[r²SCAN] La4NiSb (P21/m): cell volume per atom = 32.1 Å³ per atom